First-principles data

NbWS2TeSe, sheet
functional: r²SCAN
remark: doubtful: it includes the strain energy of another functional's geometry
energy of mixing from NbWS2Se2 and NbWS2Te2 as such sheets: -0.432 meV/atom

Nb2W2S4Te3Se, 2D form
functional: GGA-PBEsol
energy of mixing from NbWS2Se2 and NbWS2Te2 as such sheets: 2.348 meV/atom